Simulation summary

Calculations on ScPd6Ag (P4/mmm) with r2SCAN yield an interband contribution to ε2 at 0.5 eV of 91, an interband contribution to ε2 at 0.75 eV of 45, an interband contribution to ε2 at 1 eV of 27, an interband contribution to ε2 at 1.25 eV of 22, an interband contribution to ε2 at 1.5 eV of 18 and an interband contribution to ε2 at 2 eV of 18.
With r2SCAN, we obtain for ScRhAu4 (C2/m) an interband contribution to ε2 at 3 eV of 19 and an interband contribution to ε2 at 5 eV of 7.9.
Calculations on YAuZnIn (F-43m) with r2SCAN yield an interband contribution to ε2 at 3 eV of 10 and an interband contribution to ε2 at 5 eV of 6.0.
With r2SCAN, we obtain for Pd6PtAu5 (Immm) an interband contribution to ε2 at 3 eV of 11 and an interband contribution to ε2 at 5 eV of 4.9.
Calculations on InSn4 (Immm) with r2SCAN yield an interband contribution to ε2 at 0.5 eV of 117, an interband contribution to ε2 at 0.75 eV of 50, an interband contribution to ε2 at 1 eV of 36, an interband contribution to ε2 at 1.25 eV of 32, an interband contribution to ε2 at 1.5 eV of 34 and an interband contribution to ε2 at 2 eV of 29.
With r2SCAN, we obtain for Ti3Se (I-4) an interband contribution to ε2 at 3 eV of 15 and an interband contribution to ε2 at 5 eV of 7.4.
Calculations on YSc2Mg5 (I4/mmm) with r2SCAN yield an interband contribution to ε2 at 3 eV of 8.0 and an interband contribution to ε2 at 5 eV of 6.9.
Calculations on WMn4Ru (F-43m) with r2SCAN yield an interband contribution to ε2 at 0.5 eV of 72, an interband contribution to ε2 at 0.75 eV of 58, an interband contribution to ε2 at 1 eV of 54, an interband contribution to ε2 at 1.25 eV of 57, an interband contribution to ε2 at 1.5 eV of 54 and an interband contribution to ε2 at 2 eV of 38.
Calculations on La2Cu4SnGe3 (P-4m2) with r2SCAN yield an interband contribution to ε2 at 0.5 eV of 59, an interband contribution to ε2 at 0.75 eV of 27, an interband contribution to ε2 at 1 eV of 17, an interband contribution to ε2 at 1.25 eV of 15, an interband contribution to ε2 at 1.5 eV of 16 and an interband contribution to ε2 at 2 eV of 18.
With r2SCAN+rVV10, we obtain for PdBi2 (I4/mmm) an interband contribution to ε2 at 0.5 eV of 39, an interband contribution to ε2 at 0.75 eV of 15, an interband contribution to ε2 at 1 eV of 16, an interband contribution to ε2 at 1.25 eV of 20, an interband contribution to ε2 at 1.5 eV of 27 and an interband contribution to ε2 at 2 eV of 25.
With r2SCAN, we obtain for MgIn2 (Immm) an interband contribution to ε2 at 0.5 eV of 80, an interband contribution to ε2 at 0.75 eV of 50, an interband contribution to ε2 at 1 eV of 42, an interband contribution to ε2 at 1.25 eV of 50, an interband contribution to ε2 at 1.5 eV of 37 and an interband contribution to ε2 at 2 eV of 20.
With r2SCAN, we obtain for Nb6Ru5Pt (C2/m) an interband contribution to ε2 at 3 eV of 28 and an interband contribution to ε2 at 5 eV of 15.
With r2SCAN, we obtain for Zr5CP3 (P6_3/mcm) an interband contribution to ε2 at 0.5 eV of 65, an interband contribution to ε2 at 0.75 eV of 40, an interband contribution to ε2 at 1 eV of 36, an interband contribution to ε2 at 1.25 eV of 31, an interband contribution to ε2 at 1.5 eV of 32 and an interband contribution to ε2 at 2 eV of 22.
Calculations on Y2Ru3 (Cmce) with r2SCAN yield an interband contribution to ε2 at 0.5 eV of 90, an interband contribution to ε2 at 0.75 eV of 52, an interband contribution to ε2 at 1 eV of 42, an interband contribution to ε2 at 1.25 eV of 33, an interband contribution to ε2 at 1.5 eV of 28 and an interband contribution to ε2 at 2 eV of 24.
With r2SCAN, we obtain for Cr2MnNi9 (P4/mmm) an interband contribution to ε2 at 0.5 eV of 84, an interband contribution to ε2 at 0.75 eV of 61, an interband contribution to ε2 at 1 eV of 43, an interband contribution to ε2 at 1.25 eV of 38, an interband contribution to ε2 at 1.5 eV of 24 and an interband contribution to ε2 at 2 eV of 32.
Calculations on V3W2Mo3 (Immm) with r2SCAN yield an interband contribution to ε2 at 3 eV of 21 and an interband contribution to ε2 at 5 eV of 20.